1. K2TaNbO6 (001) in P4/mmm: r²SCAN E_surf 1.10 J/m²